Si, defect pair of substitutional zinc and interstitial cobalt, net spin 0 μB at charge +1 and 1 μB at charge 0 | DD-r²SCAN (remark: may be a broken-symmetry spin state; the spin is unsure; such values missed their lab check) | vertical emission energy if radiative (electron capture at charge +1): 0.98 eV | vertical photoionization energy (hole release from charge +1): 0.17 eV
zircon-type HfSiO$_{4}$, nitrogen incorporated on the oxygen sublattice, net spin 2 μB at charge +3 and 1 μB at charge +2, in a metastable form at charge +2 | r2SCAN (remark: one charge is never the lowest (negative U); the same atoms are lower as another defect; the spin is unsure; such energies were too low in their lab check) | vertical emission energy if radiative (electron capture at charge +3): 3.34 eV | vertical photoionization energy (hole release from charge +3): 2.65 eV
anatase TiO$_{2}$ [I4$_{1}$/amd, #141], nitrogen incorporated on the oxygen sublattice, net spin 1 μB at charge +2 and 0 μB at charge +1, in a metastable form at charge +2 | DD-r²SCAN (remark: one charge is never the lowest (negative U); such values missed their lab check) | vertical emission energy if radiative (electron capture at charge +2): 0.11 eV | vertical photoionization energy (electron release from charge +1): 2.72 eV
monoclinic HfO2 [P21/c], C on O's site next to a vacancy of O, on the O site with 4 Hf neighbours at a mean 2.20 Å and the O site with 3 Hf neighbours at a mean 2.08 Å, net spin 0 μB at charge +2 and 1 μB at charge +1, in a metastable form at charge +2 | HSE06 (remark: one charge is never the lowest (negative U); a lower electronic state was found; such energies were too low in their lab check) | vertical emission energy if radiative (electron capture at charge +2): 0.58 eV | vertical photoionization energy (electron release from charge +1): 5.34 eV